When ordered MoS1.25Se0.75 (P3m1) (biaxially strained by -1% in the (0001) plane) is calculated with GFN1-xTB (tight binding) (remark: doubtful: it relaxed to a cell whose proportions differ from the given one's by over 8%), the strain energy per atom is 2.020 meV per atom and the avg. in-plane stress (+ = tension) is -1.762 GPa.
We ran WC on In3GaSbAs3 (Pm) (biaxially strained by -1.5% in the (001) plane) and found that its strain energy per atom is 4.590 meV per atom and its avg. in-plane stress (+ = tension) is -1.591 GPa.